[PBE+D3(BJ)] AlB2As3 (P-3m1, #164), at 4.5 GPa (remark: doubtful: the k-mesh, or the interpolation on it, may be too coarse): V/N = 15.0 A^3/atom
[r²SCAN] In2PAs (P3m1, #156): V/N = 27.1 A^3/atom
[GGA-PBE] PdAu4Cu3Sn4 (C2/m, #12), +0.8% uniaxial strain along [010]: V/N = 19.0 A^3/atom
[GGA-PBE] Ag3SeS2 (P4/mmm, #123): V/N = 18.6 A^3/atom